Computed values

- wurtzite-structured Ga0.67Sc0.33N(0001) thin film with titanium-terminated TiB2(0001) top and bottom electrodes shorted together, N = 8 cation planes, zigzag-chain ordering of the minority cation, TiB2 (AlB2 type) strained to the film, monodomain: PBEsol on r2SCAN+rVV10 geometries (remark: the same calculation in r2SCAN+rVV10 missed its lab check; the electrode is strained by up to 5.3%; an interface reacted; rough, as the potential in the film isn't linear; includes any change in the interface's bonding) change in the electron barrier on polarization switching (pointing away from the electrode minus toward it) -0.34 eV
- wurtzite AlN (space group P63mc), B on Al's site next to Hf on Al's site, charge +1, atom: N with 1 B at 1.69 Å, 2 Al at 1.94 to 1.95 Å and 1 Hf at 2.05 Å, 1.7 Å from the defect: r2SCAN meta-GGA Bader charge of N (ground state) -2.12 e, change in the Bader charge of N (from the perfect crystal) 0.28 e
- rhombohedral barium titanium oxide, interstitial Na atom: r2SCAN meta-GGA (remark: this charge state isn't settled) distance from the Na atom to its nearest neighbour, O (charge 0) 2.07 Å
- Ru at the coherent Cu(111)–2 ML h-BN interface, one solute per 0.66 nm² of interface, lattice-matched at 1:1 surface cells with a 0° twist, mismatch strain of 0.7% and 0.7% taken up by BN: RPBE+D4 (remark: not checked against measurements; an idealized interface, with no sites tried inside the BN) segregation energy from a substitutional site in bulk Cu (negative if bound) (most stable site) 0.12 eV
- gas-phase dissociative ionization e⁻ + Co(CO)(NO)(thf) → Co(CO)(thf)⁺ + NO + 2 e⁻, thf: tetrahydrofuran: r2SCAN-D4//ωB97X-D3(BJ) (remark: not checked against measurements; the double hybrid and the other functionals disagree) thermochemical threshold energy at 0 K 8.32 eV
- MgZnO2 (Pmc21) with W replacing 6.25% of the Zn atoms, i.e. 1.3×10²¹ W atoms per cm³, ordered alloy, periodic array of neutral dopants, at the undoped r2SCAN lattice, site symmetry 1, no spin-orbit coupling: HSE06 on r2SCAN geometries (remark: not checked against measurements) theoretical band gap of the undoped host 3.844 eV
- Sc in place of one Nb atom in the top plane of the Nb(110) surface: RPBE on rescaled rev-vdW-DF2 geometries (remark: the same calculation in rev-vdW-DF2 missed its lab check on pure metals) substitution energy (Sc taken from solid Sc, Nb returned to solid Nb) -0.27 eV, segregation energy (from the like site 4.6 Å deep, negative if this site is favored) -0.92 eV
- rearranged OH-terminated amorphous Ta2O5 after adsorption of 6.3 HCl/nm², simulation cell with a 1.27 nm² cross-section parallel to the surface: r2SCAN+rVV10 (remark: a rebuilt layer, which a real surface needn't reach; one patch of a glass that a learned potential made; the starting surface has a lower form) mean Bader charge before the modification (surface Ta bonded to 1 Cl of the added atoms) 3.02 e, mean Bader charge after the modification (surface Ta bonded to 1 Cl of the added atoms) 3.00 e, mean length of the intact back bonds to O before the modification (surface Ta bonded to 1 Cl of the added atoms) 1.944 Å, mean length of the intact back bonds to O after the modification (surface Ta bonded to 1 Cl of the added atoms) 1.965 Å
- a single Ir adatom on fluorinated α-Al2O3(0001), with 15.3 bridging F per nm², unreacted with the surface: r2SCAN+rVV10 (remark: this method missed its lab check) binding energy against the free atom (positive if bound) 0.26 eV
- single Co adatom on a freestanding 1T-SnS2 monolayer: r2SCAN+rVV10 (remark: the adatom has sunk in, nearly as a split interstitial; not checked against measurements) formation energy when neutral (from hcp Co) 0.90 eV
- aqueous oxidation of the Si-P bond of SiH2(OH)-PH2 (a cluster model of phosphorus-doped silicon) by H2O2 with F⁻, 3 additional explicit solvent waters, etchant standard state 1 mol/L, etchant pieces together from the start, non-lowest alternative, multistep oxidation: ωB97M-V/C-PCM//B3LYP-D4 (remark: this method missed its lab check) Gibbs energy barrier at 25 °C (largest rise from the reactants or any minimum reached first) 78.4 kJ/mol
- In-Zn-O in the amorphous phase (In:Zn at. ratio 5:1), O atom (bonded to 4 In; 2.92 Å from the defect) at an O vacancy holding one H (charge +1; as H on metal; the missing O was bonded to 3 In; nearest metals In at 2.1 Å, In at 2.3 Å, In at 2.4 Å, Zn at 3.1 Å and In at 3.8 Å): r2SCAN meta-GGA (remark: not checked against measurements; a learned potential made the glass; without the cell's charged background, about 0.2 eV higher per unit of positive charge; with the core hole its sign may differ) initial-state O 1s binding-energy shift (relative to its element's mean in the defect-free film) 0.18 eV, initial-state O 1s binding-energy shift (relative to the same atom without the defect) 0.02 eV
- the aqueous cleavage of the Si-C bond of Si(OH)2F-CH2SiH3 (a cluster model of SiC or SiCO) by HF with H3O⁺, 3 further explicit waters, etchant at 1 mol/L, its parts already together, associative path: LC-ωPBE-D3(BJ)/SMD//B3LYP-D4 (remark: this method missed its lab check) Gibbs energy of the reactant complex relative to the separated reactants (25 °C) 29.0 kJ/mol, Gibbs energy of the first transition state relative to the separated reactants (Si-F forms and H transfer, 25 °C) 61.1 kJ/mol, Gibbs energy of the intermediate relative to the separated reactants (adduct, 25 °C) 42.7 kJ/mol, Gibbs energy of the second transition state relative to the separated reactants (Si-C breaks and H transfer, 25 °C) 154.7 kJ/mol, Gibbs energy of the product complex relative to the separated reactants (25 °C) -58.1 kJ/mol
- wolfram (space group Pm-3n, No. 223), Cr solute: r2SCAN meta-GGA (remark: this method missed its lab check) equilibrium activation energy of diffusion as an interstitial, from its most stable site 6.32 eV
- initially bare monoclinic WO3(001), after adsorbing 3.7 HBr per nm², 1.08 nm² cell: r2SCAN+rVV10 mean Bader charge before the modification (surface W bonded to 1 Br of the added atoms) 3.13 e, mean Bader charge after the modification (surface W bonded to 1 Br of the added atoms) 3.07 e, mean length of the intact back bonds to O before the modification (surface W bonded to 1 Br of the added atoms) 1.851 Å, mean length of the intact back bonds to O after the modification (surface W bonded to 1 Br of the added atoms) 1.888 Å
- bare Pd(111) slab, surface Pd atom (bonded to 9 Pd, and to N of the adsorbate; 0.1 Å above the adsorbate-free surface's top heavy atom; one of 2 alike) beside intact adsorbed SiMe2(NMe2)2, adsorbed at a surface density of 0.95 × 10¹⁴ per cm²: r2SCAN ΔSCF on r2SCAN+rVV10 geometries (remark: its lab check passed, but had no case like this) core-level Pd 3d5/2 binding energy (from the Fermi level, calibrated to one measured line) 335.12 eV, core-level Pd 3d5/2 binding-energy shift (relative to the substrate's own line) 0.03 eV, initial-state part of the Pd 3d5/2 shift (relative to the substrate's own line) 0.05 eV, final-state (screening) part of the Pd 3d5/2 shift (relative to the substrate's own line) -0.02 eV